Calculated properties

1. SmRhP (I41md): PBEsol+DMFT largest persistent d-electron local moment in the paramagnet 0.051 μB, maximum instantaneous local moment of a d shell 1.171 μB, mass enhancement m*/m 1.048
2. Cu4Al3 (C2/m, #12): DFT (PBEsol) ΔHf -0.16 eV/atom
3. Ti3TaC2N2 (R-3m, #166): BLYP (remark: doubtful: it includes the strain energy of another functional's geometry) ΔHf -1.40 eV/atom
4. In6WO12 (R-3, #148), +3.6% shear, axes [1-100] and [0001]: DFT (PBEsol) hole effective mass (harmonic mean over directions) 2.765 m0, strain energy 3.798 meV/atom, shear stress τ 2.744 GPa
5. Ti2Nb3Ni5 (P4/mmm, #123): PET-OMat-S (machine-learned potential) (remark: without LO-TO splitting) highest optical phonon frequency at Γ 240 1/cm
6. SnHg4S5 (P3m1, #156): DFT (PBEsol) electronic DOS in a window of about ±0.4 eV centered on the Fermi energy 0.129 states/eV per atom
7. 1T-PdSe2 (P-3m1), +3.6% shear strain between [0001] and [1-100]: HSE06 hybrid DFT electronic DOS in a window of about ±0.2 eV centered on the Fermi energy 0.294 states/eV per atom, avg. Fermi velocity vF 4.964 10⁵ m/s, strain energy 1.458 meV/atom, shear stress τ 0.701 GPa
8. ZrMnSb (P4/nmm, #129): MACE-MPA-0 (machine-learned potential) (remark: doubtful: it relaxed to a cell whose proportions differ from the given one's by over 8%) minimum optical phonon frequency ω_min at the Γ point (imaginary modes negative) 78.37 1/cm
9. MoCo2Ti (I-4m2, #119), pressurized to 10 GPa: EAM (force field) volume per atom 13.0 Å^3/atom
10. Ga4B3N6Sb (R3m, #160): PET-OMat-S (machine-learned potential) minimum optical phonon frequency ω_min at the Γ point (imaginary modes negative) 40.72 1/cm
11. Sn2S3Se (P3m1, #156), biaxially strained by +3% in the (0001) plane: HSE06@PBE calculated smallest valence-to-conduction band gap at the same k-point 1.754 eV
12. SrSi4O9 (C2, #5): DFT (PBEsol) arithmetic mean of the Voigt and Reuss shear moduli 76.68 GPa, Hill-averaged Young's modulus 196.4 GPa, VRH Poisson's ratio 0.280, longitudinal acoustic velocity (polycrystalline average) 8.206 km s⁻¹, polycrystalline transverse sound velocity 4.533 km s⁻¹
13. NiIr7 (I4/mmm, #139): SG4 minimum optical phonon frequency ω_min at the Γ point (imaginary modes negative) 107.1 1/cm
14. Ti5Nb (P6/mmm, #191): HSE06 hybrid DFT (remark: doubtful: it includes the strain energy of another functional's geometry) ΔHf 0.05 eV/atom
15. TaCuTe5 (Cmcm): r2SCAN+rVV10 (remark: doubtful) electronic DOS in a window of about ±0.4 eV centered on the Fermi energy 0.392 states/eV per atom
16. ZnGa2GeO6 (P-6m2, #187): SevenNet-0 (machine-learned potential) (remark: doubtful: it includes the strain energy of another functional's geometry) ΔHf -1.52 eV/atom
17. PdPtIn3 (P2/m, #10): DFT (PBEsol) electronic DOS in a window of about ±0.2 eV centered on the Fermi energy 0.262 states/eV per atom
18. TiCoIrCu (P4222, #93): r2SCAN meta-GGA volume per atom 13.2 Å^3/atom
19. HfNb3Mo3Al (R3, #146): MACE-MPA-0 (machine-learned potential) minimum optical phonon frequency ω_min at the Γ point (imaginary modes negative) 85.82 1/cm
20. Ta4Nb2C3 (P3m1, #156): HISS+SOC electronic DOS in a window of about ±0.2 eV centered on the Fermi energy 0.140 states/eV per atom
21. TaNbMo2 (Pmmm, #47): rSCAN calculated bandgap 0.00 eV
22. PbCoS2 (P4/nmm, #129), ferromagnetic (110) sheets with alternating magnetization: DFT (PBEsol) volume per atom 18.5 Å^3/atom
23. LaCoSn (P4/nmm, #129): r2SCAN meta-GGA (remark: doubtful) K0 59 GPa
24. Hg2Zn3S2Se3 (Imm2): DFT (PBEsol) (remark: without LO-TO splitting) highest optical phonon frequency at Γ 291 1/cm
25. 1T-HfTe2 (P-3m1), -2.4% biaxial strain in the (0001) plane: DFT-LDA electronic DOS in a window of about ±0.2 eV centered on the Fermi energy 0.334 states/eV per atom, avg. Fermi velocity vF 6.288 10⁵ m/s, strain energy 10.17 meV/atom, direction-averaged in-plane stress σip (positive for tension) -2.465 GPa
26. GeSi5 (C222, #21), biaxially strained by -1.5% in the (001) plane: HSE06 hybrid DFT calculated smallest valence-to-conduction band gap at the same k-point 1.054 eV, hole effective mass (harmonic mean over directions) 0.206 m0, strain energy 5.439 meV/atom, direction-averaged in-plane stress σip (positive for tension) -2.825 GPa
27. K2CeAg2S4 (C2/m, #12), -4.5% strain along [001], no Poisson relaxation: r2SCAN meta-GGA hole effective mass (harmonic mean over directions) 1.073 m0, strain energy 10.63 meV/atom, uniaxial stress σ (positive in tension) -3.028 GPa
28. inverse Heusler Fe2CoSi, biaxially strained by +2% in the (001) plane: HSE12s calculated bandgap 0.00 eV
29. LaAgIn5 (P4/mmm, #123): PET-MAD-S 1.6 (machine-learned potential) ΔHf -0.37 eV/atom
30. GeC2As4 (Pn-3m, #224): vdW-DF2 electronic DOS in a window of about ±0.4 eV centered on the Fermi energy 0.847 states/eV per atom
31. CaTl2Bi2 (P63/mmc, #194): HSE06 hybrid DFT electronic DOS in a window of about ±0.2 eV centered on the Fermi energy 0.180 states/eV per atom
32. Cu2ZnGeTe4 (I-42m, #121): SOGGA volume per atom 26.3 Å^3/atom